intermetallic Y4Pt4GaSn (P4/m) by TM (remark: doubtful: it includes the strain energy of another functional's geometry) => E_mix (ref. Y2Pt2Sn and Y2Pt2Ga, both P4/mbm) 2.412 meV atom⁻¹